Calculated properties

At the dielectric-dependent r2SCAN hybrid on r2SCAN geometries level, Ge_Si at the C core of the 90° Shockley partial dislocation in CSi [F-43m] (Burgers vector 1/6⟨112⟩, line along ⟨110⟩, glide plane (111), core structure: glide set, with the double-period reconstruction, one defect per 12.3 Å of line) (remark: the same calculation in r2SCAN missed its lab check in Si) shows a defect–dislocation interaction energy at defect charge q = 0, with attraction counted as positive of 0.29 eV. According to r2SCAN, GaInO4Zn(0001) surface [R3m] (cation-ordered R3m structure, 17.2 Å slab, relaxed in the 1×1 cell, cut between atomic planes 1.96 Å apart, with O outermost on one side and Ga and O on the other) (remark: a lower structure may be missing; may depend on the slab's thickness) has a WF (on the side cut with O outermost) of 7.12 eV and a WF (on the side cut with Ga and O outermost) of 3.15 eV. At the rev-vdW-DF2 level, the reaction Ru(C2H5)Cp(CO)2* → Ru(C2H4)Cp(CO)2* + H* on Ru(10-11) (remark: this method missed its lab check; the barrier may be far too high, as the path may not begin at the reactant's lowest pose) shows a reaction barrier measured from the adsorbed reactant of 0.76 eV. According to r2SCAN+rVV10 + harmonic transition-state theory on rescaled r2SCAN geometries and vibrations, diffusion of interstitial fluorine in NV2 [P-31m] (1 bar F2 atmosphere, fastest transport direction, lying in the (001) plane, ideal dilute solution assumed, compound formation excluded) (remark: not checked against measurements; reaching this path from the most stable site may cost more; beyond the dilute limit, so only a formal value) has a log10 P (permeability in atoms/m/s, T = 100 °C) of 17.8, a log10 P (permeability in atoms/m/s, T = 400 °C) of 17.6 and a log10 P (permeability in atoms/m/s, T = 800 °C) of 17.6. According to RPBE//r2SCAN+rVV10, a neutral Bi atom on Ge's site in clean Ge(001)-2×1, strained by −3.0% in its plane (1.20 nm² cell) (remark: r2SCAN+rVV10 missed its lab check; includes a rearrangement of the surface) has a segregation energy from layer 9 to the surface layer, negative if favorable of -2.36 eV and an E_seg(9→3), site below a dimer row, negative = favourable of -0.50 eV. According to r2SCAN ΔSCF on r2SCAN+rVV10 geometries, a C atom (bonded to 2 H, N and C; one of 4 alike) of intact adsorbed Zr(NEtMe)4 on dried a-SiO2 with strained, exposed Si atoms and 1.4 free OH groups per nm² (at a coverage of 0.69/nm²) (remark: its lab check passed, but had no case like this; one small patch, and a learned potential made the glass; the surface is metastable, as it has a lower form; at best metastable, as a reacted form is lower) has a C 1s core ionization energy (relative to the vacuum level of the surface with no adsorbate, calibrated using one experimental peak) of 291.18 eV. According to harmonic transition-state theory on optB88-vdW//rev-vdW-DF2, the reaction Co(Me-amd)2* → Co(Me-amd)* + Me-amd* on Co(0001) (Me-amd: N,N'-dimethylacetamidinate) (remark: the same calculation in rev-vdW-DF2 missed its lab check on barriers) has a log10(kf/s⁻¹) at 200 °C of 4.6, a log10(kf/s⁻¹) at 300 °C of 6.4, a log10(kf/s⁻¹) at 400 °C of 7.6, a 300 °C reverse rate constant per site at unit coverages, log10(k/s⁻¹) of 5.0 and a log10 of the probability of reaction per surface impingement from the gas at 300 °C of 0.0. According to B3LYP-D4/C-PCM, the second transition state in the aqueous cleavage of the Si-O bond of Si(OH)3-OAs(OH)2 (a cluster model of arsenic-doped oxide) by water (helped by NH3) (3 further explicit waters, etchant at 1 mol/L, associative path; at this point: Si-O breaks) has a distance between the central Si and the leaving O of 2.179 Å and an abs(ν_imag) of 163 1/cm. At the ωB97M-V//ωB97X-D3(BJ) level, the homogeneous gas-phase abstraction Al(CH3CH(CH3)O)(CH3)2 + F ⟶ Al(CH3C(CH3)O)(CH3)2 + HF shows an enthalpy of reaction at 298 K of -175.0 kJ mol⁻¹, a reaction Gibbs energy ΔrG at 100 °C and 1 bar of -182.9 kJ mol⁻¹, a reaction Gibbs energy ΔrG at 200 °C and 1 bar of -185.3 kJ mol⁻¹, a reaction Gibbs energy ΔrG at 300 °C and 1 bar of -187.8 kJ mol⁻¹ and a reaction Gibbs energy ΔrG at 400 °C and 1 bar of -190.3 kJ mol⁻¹. According to B3LYP-D4/C-PCM, the third transition state in the aqueous cleavage of the Si-N bond of SiF3-N(CH3)2 (a cluster model of SiCN) by water (3 further explicit waters, in pure water, associative path; at this point: 2 H transfers) has a distance between the central Si and the leaving N of 1.775 Å and an abs(ν_imag) of 681 1/cm. According to RPBE//r2SCAN+rVV10, the ligand transfer F* + SOCl2 → Cl* + SOFCl, which hands Cl to a top In atom (originally bonded to 6 F) on InF3(01-12) facet (A = 1.17 nm² per surface cell) (remark: not checked against measurements) has a binding energy of the reactant on the surface before reaction (negative if bound) of 0.24 eV, a ΔE_rxn (separated reactants → separated products) of -0.20 eV, an E(adsorbed products) − E(separated reactants) of 0.30 eV and a ΔE_des of the gaseous product of -0.50 eV. At the r2SCAN level, O at the coincidence interface of Ru(0001) with β-Si3N4(0001) (one solute atom per 1.58 nm², matched at 25:3 surface cells, rotated by 30°, Si3N4 strained by 2.6% and 2.6%) (remark: this method missed its lab check; an idealized interface, with no sites tried inside the Si3N4; the fracture surfaces are metastable; includes a transfer of charge that parted faces wouldn't have) shows a Rice-Wang ΔW_sep per solute, solute retained on the cleaved Si3N4 surface (< 0 embrittling) of 1.18 eV and a solute effect on work of separation, ΔW_sep per unit area, solute on the Si3N4 cleavage surface of 0.12 J m-2. At the optB86b-vdW level, ZrSSe (S-Zr-Se from the top) on SnSe2 in the AbC CbA stacking (sites labeled bottom to top, uppercase for anions and lowercase for cations, strained to the same lattice parameter) (remark: not checked against measurements; sensitive to the choice of valence shells) shows an energy difference relative to the AbC AcB stacking configuration of 67.16 meV per unit cell and an interlayer separation measured between the facing planes of atoms of 3.625 Å. At the r2SCAN ΔSCF level, a Ga atom (with a share of the trapped electrons; neighbours O at 1.85 and 1.86 Å; nearest metal In at 2.76 Å; 2.73 Å from the defect) at an O vacancy (charge 0; the missing O was bonded to 1 In and 2 Zn; nearest metals Zn at 1.9 Å, Zn at 2.0 Å, Ga at 2.7 Å, In at 2.7 Å and Zn at 3.5 Å) in amorphous mixed oxide of indium, gallium and zinc in the atomic proportions 1:1:2 (remark: not checked against measurements; a learned potential made the glass) shows a Ga 2p binding energy relative to the average for gallium in the defect-free film of 0.13 eV. At the PBEsol on HSE06 geometries level, a defect pair of magnesium at the boron position and silicon at the boron position in hexagonal BN (at the measured lattice, charge +1, spin 1/2, about C1 symmetry, nucleus: N with 1 B at 1.39 Å, 1 Si at 1.63 Å and 1 Mg at 1.97 Å, 2.6 Å from the atom with the most spin) shows an isotropic ¹⁴N hfcc of 22.1 MHz, a ¹⁴N anisotropic hyperfine constant b (A∥ = a + 2b) of 6.90 MHz, a quadrupolar coupling constant CQ for nitrogen-14 of -1.16 MHz and a ∫(ρ↑ − ρ↓) dV over the atom's Voronoi cell of 0.141 electrons. At the harmonic transition-state theory on optB88-vdW//rev-vdW-DF2 level, the reaction Rh(C2H4)2(Cp)* + H* → Rh(C2H4)2* + CpH* on Rh(100) (remark: the same calculation in rev-vdW-DF2 missed its lab check on barriers; the path may rise further; the barrier may be far too high, as the path may not begin at the reactant's lowest pose; only an estimate, as no saddle converged) shows a 300 °C reverse rate constant per site at unit coverages, log10(k/s⁻¹) of -0.4. According to r2SCAN+rVV10, one N2 molecule in a-GeS2 (single-cell bottleneck, center-to-nearest-atom distance 2.39 Å in the pristine glass, closest approach 2.88 Å between N and S) (remark: not checked against measurements; a learned potential made the glass; the top is approximate, as no saddle converged) has an energy barrier for permeation from the gas phase to the highest saddle point on the most favourable path through the glass of 0.65 eV, a bottleneck energy of the easiest diffusion path through the glass, relative to the most stable site of 0.83 eV and a change in the permeation barrier due to zero-point motion of 0.04 eV. According to r2SCAN on HSE06 geometries, a defect pair of fluorine at the oxygen position and gallium at the hafnium position in ordered Hf0.5Zr0.5O2 [Pc] (polar orthorhombic phase, Hf and Zr in alternate (001) planes, charge -1, spin 1/2, on the O site with 2 Hf and 1 Zr at a mean 2.11 Å, about C1 symmetry, nucleus: Zr with 7 O at 2.01 to 2.30 Å, 3.45 Å from the atom with the most spin) (remark: this charge is never the stable one; the isotropic part is numerically unsure by about 3 MHz; the isotropic part lacks core polarization; in a test radical the isotropic part was over 25% off the all-electron value) has a ⁹¹Zr Fermi contact term A_iso of -2.38 MHz. At the LAK on r2SCAN geometries level, a Zn atom (bonded to 5 O; to 4 O without the defect; 3.69 Å from the defect) at an O vacancy (charge 0; the missing O was bonded to 1 In and 3 Zn; nearest metals Zn at 1.5 Å, Zn at 1.5 Å, In at 2.1 Å, Zn at 2.5 Å and Zn at 3.0 Å) in amorphous In-Zn oxide (In:Zn = 1:3) (remark: such values missed their lab check; a learned potential made the glass; it may ionize in a larger cell) shows a ⁶⁷Zn quadrupole coupling C_Q (eQV_zz/h) of -17.7 MHz. At the RPBE level, NiGe [Pnma] (MnP-type structure, axes b < a < c, in tension along [001], other stresses relaxed) (remark: the same calculation in r2SCAN missed its lab check) shows an ideal tensile strength (first maximum of the true stress) of 6.59 GPa. According to ωB97M-V//ωB97X-D3(BJ), gaseous PtH(cod) (name: (1,5-cyclooctadiene)hydridoplatinum) (remark: not checked against measurements) has an adiabatic electron affinity EA_ad (anion undergoes rearrangement) of 1.09 eV. At the r2SCAN on HSE06 geometries level, a defect pair of carbon at the nitrogen position and gallium at the aluminum position in wurtzite AlN (charge +1, spin 1, about C1 symmetry, nucleus: Al with 3 N at 1.85 Å and 1 C at 2.15 Å, 2.15 Å from the atom with the most spin) (remark: the isotropic part lacks core polarization) shows an isotropic ²⁷Al HFCC of -8.69 MHz and a ²⁷Al anisotropic hyperfine constant b (A∥ = a + 2b) of 6.94 MHz. At the r2SCAN level, an O atom (bonded to 1 Ti at 1.87 Å and 2 Zr at 2.12 to 2.22 Å; 2.8 Å from the defect's centre; 1.9 Å into the amorphous ZrO2 from the electrode's outer plane) at F on O's site (1.9 Å into the amorphous ZrO2 from the electrode's outer plane) in a stack of amorphous ZrO2 sandwiched between TiN(001) electrodes with 5.2 additional O atoms/nm² (remark: one small model of the interface) shows a ground-state Bader charge of O of -1.25 e and a number of screening electrons drawn onto the core-hole atom in states within roughly 1 eV of the Fermi energy of 0.00. According to optB88-vdW//rev-vdW-DF2, surface decomposition of AlH3Cl* to AlH3* + Cl* on the Al termination of NiAl(100) (remark: the same calculation in rev-vdW-DF2 missed its lab check) has a reaction barrier measured from the adsorbed reactant of 0.29 eV.